Calculated properties

## tetragonal Pd6AuZn2 (P42/mnm)
r2SCAN results
density of states at the Fermi level with spin-orbit coupling: 0.46 per eV per atom

## hexagonal La3MnAl3Sn2 (P-62m)
r2SCAN results
density of states at the Fermi level with spin-orbit coupling: 0.46 per eV per atom

## rhombohedral NiAu4Sn10 (R-3m)
r2SCAN results
density of states at the Fermi level with spin-orbit coupling: 0.42 per eV per atom

## monoclinic VNi3Pt (Cm)
r2SCAN results
density of states at the Fermi level with spin-orbit coupling: 1.13 per eV per atom
binding energy per atom relative to free atoms (SOC included): 4.95 eV per atom